Calculated properties

Crystal, Case, Theory, Remark, "Core-level F 1s binding energy (from the vacuum level of the adsorbate-free surface, calibrated to one measured line) [eV]"
clean m-HfO2(001), "F atom (in F4Mo; bonded to Mo, and to 2 Hf of the surface) of reacted MoF6 (split into F4Mo (on Hf and O) and 2 × F (on Hf)), surface coverage 0.95 nm⁻²", r²SCAN ΔSCF on r²SCAN+rVV10 geometries, "its lab check passed, but had no case like this; the surface is metastable, as it has a lower form; other products may be lower", 691.57
"Si(100)-(2×1), with one F on each dimer atom", "surface F atom (bonded to Si, and to Ta of the adsorbate; 0.2 Å above the adsorbate-free surface's top heavy atom) beside intact adsorbed Ta(NMe2)5, coverage 0.85 per nm²", PBEsol ΔSCF on r²SCAN+rVV10 geometries, "its lab check passed, but had no case like this; at best metastable, as a reacted form is lower", 690.60
clean anatase TiO2(101) surface, "F atom (bonded to B, and to Ti of the surface) of intact adsorbed BF3, surface coverage 0.86 nm⁻²", HSE06 ΔSCF on r²SCAN+rVV10 geometries, "its lab check passed, but had no case like this", 691.02